- AlBa2Pt in R3m: HSE06 computed electronic band gap 0.00 eV
- Rh5Ta3 in Cmmm, +1.2% biaxial strain in the (010) plane: PET-OMat-S (machine-learned potential) strain energy 4.031 meV per atom, mean in-plane stress (negative in compression) 3.420 GPa
- KBiSTe in P21/m: mBJ (remark: doubtful: a label or description may not fit the structure that was computed) computed electronic band gap 1.70 eV
- CaFH in Pmmn: GW (G0W0@PBE) onset energy of strong light absorption (abs. coeff. 10/μm) 6.624 eV, reflectivity at 589 nm 5.236 %, refractive index at 589 nm 1.593, extinction coefficient κ (λ = 589 nm) 0.000, refractive index at 193 nm 2.010, extinction coefficient κ (λ = 193 nm) 0.084
- MoPd7 in I4/mmm, -2.25% biaxial strain in the (100) plane, other dimensions held: PET-MAD-S 1.6 (machine-learned potential) strain energy 20.18 meV per atom, mean in-plane stress (negative in compression) -10.29 GPa
- Mo4TiSTe9 in Cm: HISS density of states N(E) averaged over approximately E_F ± 0.4 eV 0.177 states/eV per atom
- Co2Ge2PdPt in P3m1: r²SCAN+rVV10 density of states N(E) averaged over approximately E_F ± 0.2 eV 0.698 states/eV per atom
- CrMn2Te6 in C2/m: rev-vdW-DF2 lattice constant a 13.69 angstrom, lattice constant b 3.826 angstrom, c 8.916 angstrom, density 6.771 g/cm³, mean nearest-neighbour (NN) spacing 2.674 angstrom, interaxial angle β in the conventional cell 103.0 deg
- Ag2Co2In3Sb3 in P3m1, -1.2% uniaxial strain along [1-100]: HSE06 computed electronic band gap 0.00 eV
- AgCu2O10S2 in C2/m, -3% uniaxial strain along [010], other dimensions held: optB88-vdW computed electronic band gap 0.00 eV
- PbCd4Te5 in I4/mmm: HSE06 (remark: doubtful: it includes the strain energy of another functional's geometry) heat of formation -0.38 eV/atom
- Ni3Sc2 in Cmce: LDA computed electronic band gap 0.00 eV
- Mo2V7 in C2/m, at 6 GPa: r2SCAN lattice constant a 9.427 angstrom, lattice constant b 3.001 angstrom, c 8.991 angstrom, density 7.534 g/cm³, mean nearest-neighbour (NN) spacing 2.568 angstrom, shortest bond length from V to its first coordination sphere 2.558 angstrom
- IrLiMnO6 in P-31m: r2SCAN (remark: doubtful: the average over energy may be far from the value at the Fermi level itself, and can even change the other way) density of states N(E) averaged over approximately E_F ± 0.4 eV 0.539 states/eV per atom, DOS spin polarization near E_F 43.16 %
- Ag2O3Si in P212121: r²SCANh computed electronic band gap 1.76 eV
- CdI2-type S2Si: N12-SX computed electronic band gap 2.38 eV
- InSeTl in C2/m: PET-OMAD-S (machine-learned potential) softest optical mode frequency at q = 0 (negative if unstable) 32.17 cm-1
- Mo3V2 in P4/mmm: PBEsol average volume per atom 14.3 Å3/atom
- Nb4CrFe3 in P4/mmm: r²SCAN-L net magnetic moment μ 0.30 μB per atom
- GeRh4Sc2Zn in R-3m: PBEsol elastic modulus C33 309.9 GPa, elastic modulus C44 79.14 GPa, Poisson's ratio (Voigt–Reuss–Hill average) 0.302, polycrystalline longitudinal sound velocity 5.685 km/s, transverse elastic wave velocity in the polycrystal 3.025 km/s, Debye temperature derived from elastic moduli 412.9 K
- Co5Cr in Cmmm: r2SCAN net magnetic moment μ 1.46 μB per atom
- MgCd2ZnTe4 in R3m, R3m order with 20% unlike pairs: HSE06 average volume per atom 33.3 Å3/atom
- C6N4 in P21/c, +1.6% biaxial strain in the (010) plane: SevenNet-l3i5+D3(BJ) (machine-learned potential) average volume per atom 15.8 Å3/atom
- Al3B5PSb7 in Pmm2, -1.6% uniaxial strain along [100]: r2SCAN lattice constant a 3.809 angstrom, lattice constant b 7.832 angstrom, c 11.25 angstrom, density 5.036 g/cm³, mean nearest-neighbour (NN) spacing 2.302 angstrom, shortest bond length from P to its first coordination sphere 2.027 angstrom